LDA run on HfSnS₂Se₂ [P2/m], with +0.5% equibiaxial strain applied parallel to (100) finished: density of states within about 0.4 eV of the Fermi level = 0.185 states/eV per atom
LDA run on MoSe2, V substituting for Mo in a sheet, 8.33% V finished: work function = 5.51 eV
PET-OMAD-S (machine-learned potential) run on (110)-oriented chalcopyrite LiInTe₂ surface, 9.2 Å slab finished: surface energy = 0.32 J/m2
PBE run on Ge₄H, atomically thin sheet, F substitution at the outermost H sites finished: ionization energy = 7.01 eV
LDA run on ScAlSe₃ [P3m1], atomically thin sheet, 1 ML (remark: doubtful) finished: ionization energy = 4.46 eV
PBE run on Sc₂Sb₂Se₂STe₃, atomically thin sheet (remark: doubtful) finished: ionization energy = 5.38 eV
PBE+D3 run on Bi₂Sb₂Se₃Te₃ [Cm], atomically thin sheet, thickness of 2 layers finished: theoretical band gap = 0.39 eV
PBEsol run on PtCoFe6 [R-3m] finished: density of states within about 0.4 eV of the Fermi level = 0.774 states/eV per atom, spin polarisation near the Fermi level = -29.41 %, largest spin moment on one atom = 2.741 μB
PBEsol run on (010)-oriented ordered GeS₀.₅Te₀.₅ surface [Cm], 4.0 Å slab finished: electron affinity = 4.02 eV
PBEsol run on IrBi2 [P21/c], (010) surface, 13.6 Å film finished: surface energy = 0.93 J/m2
PBE+D3(BJ) run on InAlS3 [Cm], sheet, 2 layers finished: mean distance to the nearest neighbour = 2.398 Å, height between the outermost atoms = 14.86 Å, mean spacing of the layers = 8.953 Å
PBEsol run on Hf2TiC3 [P-3m1] finished: formation energy = -0.96 eV/atom
LDA run on NbMoS₂Se₂ [P6̄m2], Fe on the Mo site, on 1 of 4 sublattice sites finished: density of states within about 0.4 eV of the Fermi level = 0.509 states/eV per atom, spin polarisation near the Fermi level = 14.05 %, net spin moment of the cell = 1.165 μB, largest spin moment on one atom = 1.120 μB
PBEsol run on CrFeO₃ [R32], neutral Cr monovacancy, 40-atom simulation cell, with respect to the elemental phases finished: formation energy = 3.38 eV
r²SCAN+rVV10 run on InS [P6₃/mmc] finished: hole mass (harmonic mean over directions) = 0.342 m_e
r2SCAN run on Ta₂VC₃ [I4/mmm], neutral Ta monovacancy, 30-atom simulation cell finished: mean outward shift of the defect site's first shell of neighbours = 0.039 Å, largest shift of a host atom = 0.175 Å